Simulation summary

| compound | system | theory | remark | quadrupole coupling C_Q of ¹⁷O [MHz] |
|---|---|---|---|---|
| InGaZnO4 (amorphous, low density, 5.24 g/cm³) | O atom (bonded to 1 In and 2 Ga; 2.99 Å from the defect) at interstitial H (charge -1; as H on metal; nearest metals In at 1.8 Å, In at 2.8 Å, Ga at 3.0 Å, Zn at 3.2 Å and In at 3.3 Å) | HSE06 on r²SCAN geometries | such values missed their lab check; a learned potential made the glass; usually not the lowest form at this charge; includes a lasting rearrangement of the glass | 4.82 |